First-principles data

Formula	Symmetry	Theory	Result
CsAgNiF5	Imma	r²SCAN+U shifted to the HSE06 gap	refractive index in the long-wavelength limit 1.74; ion-clamped dielectric constant 3.03; index of refraction n for 589 nm light 1.97; zero-frequency electronic birefringence Δn(0) 0.201; Δn at 589 nm 0.335; direct-transition absorption onset at α = 1 × 10⁴ cm⁻¹ 2.19 eV
Rb3HTe	No. 221	r²SCAN+rVV10	electron effective mass 0.44 m_e
C6H6CuIN2O	No. 14	r²SCAN + SOC	valence-band spin splitting 0.00 meV; k-linear spin-splitting coefficient of the valence band 0.00 eV Å; conduction-band spin splitting 0.00 meV; SOC-induced spin-splitting parameter α (conduction band) 0.00 eV Å
Li3Np3TiS8	R-3m	r2SCAN meta-GGA	saturation magnetisation μ_0M_s 0.43 T; spin polarisation at the Fermi level 100 %
Sc2CoP	P21/m	r2SCAN meta-GGA	spectral width of the indefinite-permittivity range 0.00 eV; interband ε2 averaged over 800–2500 nm 30
Cs2Ag2PbBr6 (cesium silver lead bromide)	No. 12	r²SCAN+rVV10	effective mass of electrons along the crystallographic b axis 0.35 m_e; conduction-band effective mass normal to the (001) plane 0.36 m_e; effective electron mass in the a direction 0.48 m_e
HfPd5As (hafnium palladium arsenide)	No. 123	r2SCAN meta-GGA	reflectivity for light of wavelength 450 nm 53 %; reflectivity for light of wavelength 550 nm 58 %; reflectivity for light of wavelength 633 nm 58 %; reflectivity for light of wavelength 650 nm 58 %
Y3Mg2C (yttrium magnesium carbide)	No. 65	r2SCAN meta-GGA	shear modulus 30.0 GPa; Young modulus 74.7 GPa; ν 0.24; theoretical density 3.64 g/cm3; bulk modulus 47.2 GPa; universal anisotropy index A^U 1.1